Simulation summary

compound, system, theory, remark, result
reaction Rh(MeCp)(chd)* → Rh(cyclo[C(CH2)CHCHCHCH])(chd)* + H* on Rh(100), "chd: 1,3-cyclohexadiene", harmonic transition-state theory on r2SCAN+rVV10//rev-vdW-DF2, the same calculation in rev-vdW-DF2 missed its lab check on barriers, log10 of the reaction probability per collision from the gas (300 °C) 0.0
hydroxylated (0001) surface of wurtzite ZnO with 5.6 bridging OH groups per nm², "O atom (bonded to H and C, and to Zn of the surface; donating an H bond to O) of intact adsorbed HCOOH, surface coverage 0.92 nm⁻²", r2SCAN ΔSCF on r2SCAN+rVV10 geometries, "the slab has an unscreened polarization field; the slab's own field lowers the top's lines by roughly 0.2 eV against the substrate's; at best metastable, as a reacted form is lower; a bond of the surface opens", "core-level O 1s binding energy (from the vacuum level of the adsorbate-free surface, calibrated to one measured line) 535.82 eV; core-level O 1s binding-energy shift (relative to the substrate's own line) 2.54 eV; initial-state part of the O 1s shift (relative to the substrate's own line) 1.26 eV"
α-cristobalite SiO2(101) slab bearing 4.9 single silanols (≡Si-OH) per square nanometer of surface, "band of the Si-O stretch of O bonded to B and Si (mixed with the B-O stretch of OH bonded to B and Hf; one mode per cell) at the reacting site after the step B-O-H* + HfCl4 → B-O-HfCl3* + HCl (earlier: BCl3 binds at O-H and loses Cl as HCl, then H2O replaces the grafted group's Cl with OH, releasing HCl (twice)), 1.6 nm² surface cell", r2SCAN+rVV10, such values missed their lab check in r2SCAN+rVV10; the product may have lower forms, harmonic wavenumber 1066 cm-1; harmonic wavenumber with D in place of H 1056 cm-1
the reaction CH3CHCH* → CH3CCH* + H* on Ir(100), -, harmonic transition-state theory on r2SCAN+rVV10//rev-vdW-DF2, the same calculation in rev-vdW-DF2 missed its lab check on barriers, "log10 of the forward rate constant in s⁻¹ (200 °C) 13.0; log10 of the forward rate constant in s⁻¹ (300 °C) 13.1; log10 of the forward rate constant in s⁻¹ (400 °C) 13.1; log10 of the backward rate constant in s⁻¹ (300 °C, per site at unit coverages) 3.3"